At the mTASK level, rhombohedral CdHg3Zn3Te7 in R3m, No. 160 shows a computed smallest direct gap of 0.739 eV. According to DFT (LDA), tetragonal CrPd9Au2 in I4/mmm, No. 139 has a computed band gap of 0.00 eV. According to DFT-PBEsol, ScAg5 in C2/m (+2% biaxial strain in the (010) plane) has a volume of 17.4 Å³/atom. At the PET-MAD-S 1.6+D3(BJ) (machine-learned potential) level, rhombohedral MgHg6Te7 in R3m, No. 160 (remark: without LO-TO splitting) shows a top optical phonon of 269 cm-1. At the DFT-r2SCAN level, Ta5Ag3 in C2/m (on the lattice of Mo5Ag3) shows a density of states within about 0.2 eV of the Fermi level of 0.719 states/eV per atom. At the AM05 level, monoclinic Mn2PtNi6 in C2/m, No. 12 shows a computed band gap of 0.00 eV. At the MS-B86bl level, Cs2KAgF6 in Fm-3m shows a computed band gap of 0.00 eV. According to DFT-PBEsol, monoclinic Ag2LaSbTe3S in Pm, No. 6 (lattice parameters set to Na2LaSbTe3S values) has a mean electron mass of 0.30 m_e.